First-principles data

Calculations on NiZn8 (I4/mmm) with r²SCAN yield an interband ε2 (3 eV) of 17 and an interband ε2 (5 eV) of 3.9.

With r²SCAN, we obtain for orthorhombic YNiAl4 (Cmcm, orthorhombic) an elastic constant (C44) of 57.3 GPa, an elastic constant (C55) of 89.1 GPa and an elastic constant (C66) of 74.1 GPa.

With r²SCAN, we obtain for tetragonal Tb2Ni2Sn (P4/mbm, tetragonal) (remark: metallic, and in good metals electrons carry most of the heat) a bulk over shear modulus of 2.51, a longitudinal sound speed of 3.91 km/s, a transverse sound speed of 1.99 km/s, a mean sound speed of 2.23 km/s, a Debye temperature of 246 K and a minimum lattice thermal conductivity of 0.60 W/(m K).

Calculations on orthorhombic TiAlSi (Cmcm, orthorhombic) with r²SCAN yield a states at the Fermi level of 0.37 per eV per atom.